Simulation summary

formula, system, method, remark, result
"(2,4-dimethylpentadienyl)(ethylcyclopentadienyl)ruthenium adsorbed on Si0.5Ge0.5(100)-(2×1), with one H on each dimer atom", "coverage 0.82 per nm², intact", r²SCAN+rVV10, one random arrangement of the alloy, shortest nonbonded Ru···H distance between adsorbate Ru and surface H 2.99 angstrom; largest change in Ru-C bond length on adsorption -0.059 angstrom
N_O defect in a-In-Ga-Zn-O with a cation ratio of In:Ga:Zn = 2:3:1, at an O position whose bonds measured 1.85 and 2.02 Å to Ga and 2.09 Å to In before the defect was introduced, DFT (r2SCAN), "a learned potential made the glass; not checked against measurements, and a related check on crystals missed; a single hole may be bound too weakly; one site in one model; includes a lasting rearrangement of the glass", effective Hubbard correlation energy U of the defect -0.03 eV